When half-Heusler IrSnTa is calculated with MS2 (remark: doubtful: it includes the strain energy of another functional's geometry), the formation energy from the elements is -0.53 eV/atom. We ran GGA-PBEsol on AuPd2Zn3 [P4/mmm] (under 2.5 GPa) and found that its mean atomic volume is 14.0 Å^3/atom. We ran HSE on Zr2NbC3 [I4/mmm] (remark: doubtful: it includes the strain energy of another functional's geometry) and found that its formation energy from the elements is -0.90 eV/atom. When CdHg2S5Zn2 [Imm2] is calculated with Stillinger-Weber (force field), the compression modulus is 73 GPa. When greenockite (CdS) ((0001) plane strained biaxially by +4.5%, remaining dimensions unchanged) is calculated with DFT-LDA, the elastic strain energy is 40.24 meV atom⁻¹ and the ⟨σ∥⟩ (tension positive) is 5.655 GPa. We ran HSE on IrNbNiZn [I-4m2] and found that its formation energy from the elements is -0.47 eV/atom. When Ac2Cs2S3Se [Pm] is calculated with r²SCAN, the softest optical mode frequency at q = 0 (negative if unstable) is 40.90 cm⁻¹, the mean high-frequency relative permittivity is 4.199 and the static refractive index n(0) averaged over directions is 2.049. We ran r²SCAN on CsInC2S6 [R-3] (remark: without LO-TO splitting) and found that its top zone-centre optical mode is 903 cm⁻¹.